Calculated properties

Calculations on further Cl atom added to Mo(321) with an existing Cl coverage of 7.2 atoms nm⁻² (1.11 nm² cell) with rev-vdW-DF2 (remark: this method missed its lab check on clean surfaces) yield an E<sub>ads</sub> (negative if bound) of -3.95 eV and a ΔΔE_ads vs. clean surface (positive = weaker binding) of 0.75 eV. With PBE0-D3(BJ), we obtain for gaseous SiF3(iPr-amd) (iPr-amd: N,N'-diisopropylacetamidinato) a molecular dipole of 6.50 D, a HOMO level of -6.82 eV, a calculated ε<sub>LUMO</sub> − ε<sub>HOMO</sub> of 6.25 eV, a vibrational zero-point energy of 670.6 kJ/mol, a S°_298 of 547 J/(mol K) and an ω of the strongest IR band (harmonic) of 1541 cm⁻¹. With transition-state theory on rev-vdW-DF2//r2SCAN+rVV10, we obtain for the reaction MoCl5 → MoCl4* + Cl* at a full inhibitor layer of butylphosphonic acid (bound by BuPO3H2 + OH* → PC4H10O3* + H2O; 3.4 per nm²), less one molecule per cell, on non-crystalline TiO<sub>2</sub> with 4.1 surface OH groups per square nanometer (1.46 nm² cell, gas at 10 Pa) (remark: not checked against measurements; from a constrained structure, not a true saddle; one patch of a glass that a learned potential made; the reference layer relaxed to a lower form; with estimated vibrations) a log10 of the rate constant from the adsorbed state in s⁻¹ at 400 °C of 2.8. With RPBE//rev-vdW-DF2, we obtain for the reaction Rh(cod)(Cp)* → Rh(cod)* + (Cp)* on Rh(111) precovered with 3.8 NH per nm² (1.57 nm² cell, cod: 1,5-cyclooctadiene) (remark: the clean surface's value is doubtful; only an estimate, as no saddle converged; it binds differently on the clean surface) a TS energy shift, covered minus clean surface, gas-referenced of 0.64 eV.